Simulation summary

Compound & Space group & Case & Functional & Remark & Energy of formation [eV] \\
\hline
ordered In$_{0.5}$Ga$_{0.5}$Sb & Cm, No. 8 & neutral Ga vacancy, 36-atom cell, from the pure elements & GGA-PBE & doubtful: it includes the strain energy of another functional's geometry & 0.2 \\